According to r2SCAN+rVV10, the band of the bend of OH bonded to Si (mixed with the Si-O stretch of OH bonded to Si; motion of the slab's own bonds; the lower in wavenumber of 2 such; 2 modes per cell) at the reacting site after the step O-SiMe3* + AlCl3 → O-AlCl2* + SiMe3Cl (earlier: SiMe3(NMe2) binds at O-H and loses NMe2 as HNMe2) on low-cristobalite SiO2(101) (single-silanol coverage: 4.9 nm⁻²) (supercell cross-section 1.6 nm²) (remark: the product may have lower forms) has a share of the named motion in the band of 49 %.
At the r2SCAN+rVV10 level, the band of the umbrella of SiH3 bonded to O (mixed with the antisymmetric deformation of SiH3 bonded to O; one mode per cell) at the reacting site before the step O-SiH3* + H2O → O-SiH2(OH)* + H2 (earlier: SiH3(NiPr2) binds at O-H and loses NiPr2 as HNiPr2) on amorphous InGaZnO4 with 6.9 OH per nm² (1.2 nm² cell) (remark: one small patch, and a learned potential made the glass) shows a share of the named motion in the band of 55 %.
According to r2SCAN+rVV10, the band of the bend of OH bonded to three La (the lower in wavenumber of 2 such; 5 modes per cell) at the reacting site after the step O-H* + MoO2Cl2 → O-MoO2Cl* + HCl on hexagonal La2O3(0001) hydroxylated to 10.0 OH groups per nm² (supercell cross-section 1.2 nm²) (remark: one of several forms of this termination; the product may have lower forms) has a share of the named motion in the band of 72 %.
At the r2SCAN+rVV10 level, the band of the C-C stretch of CH3 bonded to C (mixed with the rock of CH3 bonded to C; skeletal bend at S bonded to C and three Mo; one mode per cell) at the reacting site after the step EtSH → SEt* + H* (EtSH dissociates at a bond to H) on pristine Mo(110) slab (supercell cross-section 1.1 nm²) (remark: the product may have lower forms) shows a share of the named motion in the band of 60 %.
At the r2SCAN+rVV10 level, the band of the symmetric Si-C stretch of CH3 bonded to Si (the higher in wavenumber of 2 such; one mode per cell) at the reacting site after the step N-H* + SiMe3(NMe2) → N-SiMe3* + HNMe2 on AlN(10-10), with one NH2 on each top Al and one H on each top N (0.9 nm² cell) (remark: the product may have lower forms; less sure, as it couples to atoms that were held) shows a share of the named motion in the band of 28 %.
According to r2SCAN+rVV10, the band of the antisymmetric Al-O stretch of OH bonded to two Al (mixed with the bend of OH bonded to two Al; one mode per cell) at the reacting site before the step O-H* + (O)2HfCl2* → (O)3HfCl* + HCl (earlier: HfCl4 binds at O-H and loses Cl as HCl, then the grafted group loses Cl as HCl to another O-H) on hydroxylated α-Al2O3(0001) (15.3 bridging OH/nm²) (supercell cross-section 1.4 nm²) (remark: less sure, as it couples to atoms that were held) has a share of the named motion in the band of 30 %.
According to r2SCAN+rVV10, the band of the skeletal bend at Si bonded to three C and three Ru (mixed with the symmetric Ru-Si stretch of Si bonded to three C and three Ru; Ru-C stretch of CH3 bonded to Ru and Si; one mode per cell) at the reacting site after the step SiHMe3 → SiMe3* + H* on pristine Ru(0001) slab (supercell cross-section 1.0 nm²) (remark: the product may have lower forms) has a share of the named motion in the band of 27 %.
At the r2SCAN+rVV10 level, the band of the rock of CH3 bonded to C (mixed with the C-C stretch of CH3 bonded to C; the 3rd highest in wavenumber of 5 such; 5 modes per cell) at the reacting site after the step Si-H* + Mo(NtBu)2(NMe2)2 → Si-Mo(NtBu)2(NMe2)* + HNMe2 on Si(100)-(2×1), with one H on each dimer atom (1.2 nm² cell) (remark: the product may have lower forms) shows a share of the named motion in the band of 68 %.